crystal, space group, theory, result
ScPt7Si2, I4/mmm, DFT-r2SCAN, interband contribution to ε_2 at 3 eV 18; interband contribution to ε_2 at 5 eV 9.1
HfWSi, Pnma, DFT-r2SCAN, interband contribution to ε_2 at 3 eV 15; interband contribution to ε_2 at 5 eV 11
Rh2NbSi, P4/mmm, DFT-r2SCAN, interband contribution to ε_2 at 0.5 eV 19; interband contribution to ε_2 at 0.75 eV 20; interband contribution to ε_2 at 1 eV 22; interband contribution to ε_2 at 1.25 eV 26; interband contribution to ε_2 at 1.5 eV 30; interband contribution to ε_2 at 2 eV 22
BaAu4Ga4, "P42/nmc, No. 137", DFT-r2SCAN, interband contribution to ε_2 at 0.5 eV 102; interband contribution to ε_2 at 0.75 eV 70; interband contribution to ε_2 at 1 eV 44; interband contribution to ε_2 at 1.25 eV 29; interband contribution to ε_2 at 1.5 eV 22; interband contribution to ε_2 at 2 eV 19
La2PdPt3Ga2, "P3m1, No. 156", DFT-r2SCAN, interband contribution to ε_2 at 3 eV 11; interband contribution to ε_2 at 5 eV 7.6
ZrNiBi, "F-43m, No. 216", DFT-r2SCAN, interband contribution to ε_2 at 0.5 eV 9.0; interband contribution to ε_2 at 0.75 eV 6.9; interband contribution to ε_2 at 1 eV 6.8; interband contribution to ε_2 at 1.25 eV 7.5; interband contribution to ε_2 at 1.5 eV 5.2; interband contribution to ε_2 at 2 eV 11
Y3Mg3Zn8, Immm, DFT-r2SCAN, interband contribution to ε_2 at 3 eV 10; interband contribution to ε_2 at 5 eV 6.0
NbNiSi, "Pnma, No. 62", DFT-r2SCAN, interband contribution to ε_2 at 3 eV 16; interband contribution to ε_2 at 5 eV 11
TmAu3Al7, "R-3c, No. 167", DFT-r2SCAN, interband contribution to ε_2 at 3 eV 22; interband contribution to ε_2 at 5 eV 6.9
La2TiRh4As3, P-4m2, DFT-r2SCAN, interband contribution to ε_2 at 0.5 eV 45; interband contribution to ε_2 at 0.75 eV 26; interband contribution to ε_2 at 1 eV 20; interband contribution to ε_2 at 1.25 eV 20; interband contribution to ε_2 at 1.5 eV 17; interband contribution to ε_2 at 2 eV 17
Ta2VB6, "P6/mmm, No. 191", DFT-r2SCAN, interband contribution to ε_2 at 3 eV 8.9; interband contribution to ε_2 at 5 eV 9.2
GdMg, "P4/mmm, No. 123", DFT-r2SCAN, interband contribution to ε_2 at 3 eV 14; interband contribution to ε_2 at 5 eV 3.4